Calculations on LiPaO3 [I41/amd, No. 141] with HSE06 hybrid DFT yield a calculated band gap Eg of 4.16 eV.
With r2SCAN meta-GGA, we obtain for Ta3SnB [Cmcm, No. 63] a calculated band gap Eg of 0.00 eV.